DFT results

L12 Ni3Fe(111) slab, 6.0 Å film / DFT (PBEsol) / surface energy: 2.41 J/m^2
MgZn2S2Se(11-20) slab (P3m1), 7.8 Å film / PBEsol+D3(BJ) (remark: doubtful: it includes the strain energy of another functional's geometry) / surface energy: 0.82 J/m^2
eta-Hf3N2(11-20) slab (R-3m), 8.0 Å film / DFT (r2SCAN) / surface energy: 2.67 J/m^2
nickel disilicide (NiSi2) (Fm-3m), (111) surface, 15.7 Å film / WC (remark: doubtful: it includes the strain energy of another functional's geometry) / surface energy: 1.20 J/m^2
NiAs-type manganese antimonide(11-20) slab, 6.1 Å film / SevenNet-0 (machine-learned potential) / surface energy: 0.94 J/m^2
NbMo2 (Fmmm), (100) surface, 8.0 Å film / DFT (r2SCAN) (remark: doubtful: it includes the strain energy of another functional's geometry) / surface energy: 3.26 J/m^2
Ge4S3Se5(100) slab (C2), 15.3 Å film / DFT (PBEsol) (remark: doubtful: it includes the strain energy of another functional's geometry) / surface energy: 0.33 J/m^2
hafnium nitride (HfN) (P63/mmc), (10-10) surface, 5.5 Å film / DFT (PBEsol) (remark: doubtful: it includes the strain energy of another functional's geometry) / surface energy: 2.29 J/m^2
AlGa2B3N6(010) slab (Cm), 8.6 Å film / PET-MAD-S 1.6 (machine-learned potential) (remark: doubtful: the cells may differ in a second way, such as a distortion that only some of them made, so their differences needn't come from the stated change) / surface energy: 0.09 J/m^2
Al6SbP2As3 (P31m), (10-10) surface, 12.0 Å film / DFT (PBEsol) / surface energy: 0.78 J/m^2
Zn2SeTe(11-20) slab (P3m1), 6.3 Å film / PET-OMAD-S (machine-learned potential) / surface energy: 0.29 J/m^2
wurtzite CdS (P63mc), (10-10) surface, 3.6 Å film / PET-OMAD-S+D3(BJ) (machine-learned potential) / surface energy: 0.52 J/m^2
cubic SrF2 (Fm-3m), (311) surface, 10.6 Å film / r2SCAN+D3(BJ)-ATM / surface energy: 1.09 J/m^2; vs experiment: SrF2 (fluorite, Fm-3m): surface energy 0.42 J/m² (controlled cleavage)
layered lithium cobalt oxide(11-20) slab (R-3m), 8.4 Å film / DFT (PBE) (remark: doubtful: it includes the strain energy of another functional's geometry) / surface energy: 2.10 J/m^2
hexagonal chromium disilicide(0001) slab, 10.6 Å film / DFT (PBE) (remark: doubtful) / surface energy: 1.87 J/m^2
aluminum (Al), (110) surface, 4.3 Å film / PBEsol+D3(BJ) (remark: doubtful: it includes the strain energy of another functional's geometry) / surface energy: 1.52 J/m^2; vs experiment: Al (Fm-3m): mean surface energy 0.98 J/m² (crystal-vapor)
InGaAsSb (P3m1), (11-20) surface, 6.4 Å film / DFT (LDA) / surface energy: 0.46 J/m^2
sodium sulfide (Na2S) (Pnma), (010) surface, 4.3 Å film / PET-OMAD-S (machine-learned potential) / surface energy: 0.35 J/m^2
B20 cobalt monosilicide(001) slab, 8.8 Å film / MACE-MPA-0+D3(BJ) (machine-learned potential) / surface energy: 2.84 J/m^2
Ru (Fm-3m), (111) surface, 19.6 Å film / EAM (force field) / surface energy: 2.67 J/m^2
Rb5Sr2Bi3(100) slab (I4/mmm), 5.9 Å film / DFT (PBEsol) / surface energy: 0.23 J/m^2
GaAlNAs(11-20) slab (P3m1), 7.0 Å film / MACE-MPA-0 (machine-learned potential) / surface energy: 0.40 J/m^2
Heusler NbNi2Al(110) slab, 4.2 Å film / PET-OMat-S (machine-learned potential) / surface energy: 1.82 J/m^2
AlB2-type hafnium diboride(11-20) slab, 9.4 Å film / DFT (r2SCAN) / surface energy: 3.78 J/m^2